Simulation summary

glassy InGaZnO4, O atom (neighbours Ga at 1.88 Å (which has 4 O), Zn at 1.97 Å (4 O), In at 2.06 Å (4 O); 2.78 Å from the defect) at an O vacancy (charge +2; the missing O was bonded to 3 In and 1 Ga; nearest metals Ga at 2.1 Å, In at 2.3 Å, In at 2.4 Å, In at 2.5 Å and Zn at 3.1 Å), 1 eV broadening, energy scale calibrated to ZnO's measured peak
functional: LAK with a full core hole on r²SCAN geometries
remark: not checked against measurements; a learned potential made the glass; includes a lasting rearrangement of the glass
σ_peak (O K-edge absorption, 1st of 2 peaks): 1.14 Mb
O K-edge XAS intensity at the top of peak 2 of 2 (as a cross section): 0.77 Mb